First-principles data

crystal & space group & system & theory & remark & result \\
\hline
ScIn2AlO6 & No. 12 & substitutional N impurity at the O site (N_O) (3-fold site), 1 of 24 replaced & PBEsol & - & net spin moment of the cell 1 μB; largest spin moment on one atom 0.657 μB \\
Y2S3 (yttrium sulfide) & No. 62 & substitutional As impurity at the S site (As_S) (5-fold site), 4.17% As doping & PBEsol & - & net spin moment of the cell 1 μB; largest spin moment on one atom 0.376 μB \\
ThCoSb & No. 216 & neutral Th vacancy (V_Th), calculated in a cell of 48 atoms & MGGAC & - & net spin moment of the cell 3.988 μB; largest spin moment on one atom 1.352 μB \\
MgCdS2 & P3m1 & neutral Mg vacancy (site 1 of 3), 48-atom cell & PBEsol+D3 & - & net spin moment of the cell 1.998 μB; largest spin moment on one atom 0.570 μB \\
GdAlO3 (gadolinium aluminate) & No. 167 & neutral Gd-on-Al antisite defect (Gd_Al), calculated in a cell of 40 atoms & PBEsol+SOC & doubtful & net spin moment of the cell 62.59 μB; largest spin moment on one atom 6.743 μB; largest orbital moment on one atom, in size 0.017 μB \\
CsRb2MgBr5 & No. 71 & neutral Br vacancy (V_Br) (next to 2 Mg), calculated in a cell of 36 atoms & PBEsol & - & net spin moment of the cell 1 μB; largest spin moment on one atom 0.074 μB \\
B-tantalum pentoxide & No. 15 & substitutional Ga impurity at the Ta site (Ga_Ta), 12.5% Ga doping & PBEsol & - & net spin moment of the cell 2 μB; largest spin moment on one atom 0.640 μB \\
K2H6CoP2O8 & C2/m & S substituting for O (2-fold site), 1 in 16 & r2SCAN+rVV10 & - & net spin moment of the cell 6 μB; largest spin moment on one atom 2.668 μB \\